Simulation summary

With HSE06 on r²SCAN geometries, we obtain for an O atom (bonded to 2 In, 1 Ga and 1 Zn; 2.63 Å from the defect) at an O vacancy (charge +2; the missing O was bonded to 1 In, 1 Ga and 2 Zn; nearest metals Ga at 1.9 Å, In at 2.1 Å, Zn at 2.5 Å, Zn at 2.5 Å and In at 3.7 Å) in InGaZnO4 quenched into the amorphous state at 3 K ps⁻¹ (remark: such values missed their lab check; a learned potential made the glass; the sign means little, as η is near 1) an electric quadrupole coupling constant C_Q of the O-17 nucleus of -3.55 MHz.